Calculated properties

* ordered Sc0.75Ga0.25N in R-3m, lattice fixed to that of Sc3InN4: PBE0 calculated VBM–CBM gap 2.3 eV
* La2Pd2ZnSn in Pc: PET-OMAD-S (machine-learned potential) volume 23 Å^3/atom
* SSe2Zn3 in Cmc21, -3% (100) biaxial strain: r²SCAN first-shell S bond distance (max.) 2.323 Å, lattice strain perpendicular to the (100) planes 2.779 %
* MoNbP3Ta in R3, -1.6% (10-10) biaxial strain: SevenNet-0 (machine-learned potential) elastic strain energy 7.519 meV atom⁻¹, average of the two in-plane principal stresses (tension taken as positive) -4.759 GPa
* GeSi11 in Pmm2: r²SCAN hole effective mass m_h* harmonically averaged over directions 0.210 m_0, Hill shear modulus 67.39 GPa, Young's modulus (Voigt–Reuss–Hill average) 163.4 GPa, Poisson's ratio (Voigt–Reuss–Hill average) 0.212, empirically estimated Vickers hardness 10.18 GPa
* In5N6Sc in Cm: LDA calculated E_g^dir 0.444 eV
* NbS2Se6W3 in Cm, biaxially strained by +1.6% in the (001) plane, cell otherwise fixed: GFN1-xTB (tight binding) (remark: doubtful: the average over energy may be far from the value at the Fermi level itself, and can even change the other way) D(E) averaged from about 0.4 eV below to about 0.4 eV above E_F 0.316 states/eV per atom
* F4Li4Ni3O3 in I4/mmm: PBE+U net magnetic moment μ 0.0 μB/atom
* GeO8Ti3 in P312, -4.5% strain along [0001], no Poisson relaxation: PET-OMat-S+D3(BJ) (machine-learned potential) (remark: without LO-TO splitting) ω_max(Γ) 1056 cm^-1
* CrO4W in Immm: LDA (remark: doubtful: it includes the strain energy of another functional's geometry) formation enthalpy -2.4 eV/atom
* ordered Cd0.5Hg0.5S in P-4m2, shear strain of +4.5% between the [110] and [001] directions: r²SCAN elastic strain energy 3.888 meV atom⁻¹, shearing stress (τ) 1.080 GPa
* ordered Ta0.5Nb0.5W in C2/m: GGA-PBEsol D(E) averaged from about 0.2 eV below to about 0.2 eV above E_F 0.678 states/eV per atom, average electron speed at the Fermi level 6.600 10⁵ m/s, unscreened plasma energy averaged over polarisation directions 7.940 eV, direction-averaged ρλ 6.588 10⁻¹⁶ Ω m²
* Al2H8Mg, nanosheet: LDA ionisation energy 7.8 eV
* F6K2NaSc in I4/mmm: PBE0 calculated VBM–CBM gap 9.6 eV
* Al3NP2 in P3m1, +1.5% (0001) biaxial strain: GGA-PBE lowest q = 0 optical phonon frequency ν_opt (minus sign if imaginary) 95.33 cm^-1
* GeIrPtSi in P4mm: GGA-PBEsol formation enthalpy -0.4 eV/atom